compound & symmetry & functional & result \\
\hline
C$_{12}$H$_8$IN$_3$ & P$\bar{1}$, no. 2 & r²SCAN+rVV10 & computed E$_{gap}$ 3.01 eV \\
Sc$_3$Zn & Immm, no. 71 & DFT (r2SCAN) & Im ε$_{inter}$ at ħω = 3 eV 11; Im ε$_{inter}$ at ħω = 5 eV 4.5 \\